First-principles data

With PET-MAD-S 1.6 (machine-learned potential), we obtain for Ga2Al2As3Bi (Fmm2, #42) a volume per atom of 24.9 Å3/atom.
With PET-OMAD-S (machine-learned potential), we obtain for HfTi4VN6 (P4/mmm) a bulk modulus K of 264 GPa.